low-density non-crystalline InGaZnO4 (mass density 5.53 g/cm³), O atom (bonded to 1 Ga and 3 Zn; 2.75 Å from the defect) at an O vacancy holding one H (charge +1; as H on metal; the missing O was bonded to 1 In, 1 Ga and 1 Zn; nearest metals Ga at 1.7 Å, Zn at 2.0 Å, In at 2.3 Å, Ga at 2.8 Å and Ga at 3.3 Å) | HSE06 on r²SCAN geometries (remark: such values missed their lab check; a learned potential made the glass; includes a lasting rearrangement of the glass) | electric quadrupole coupling constant C_Q of the O-17 nucleus: -2.61 MHz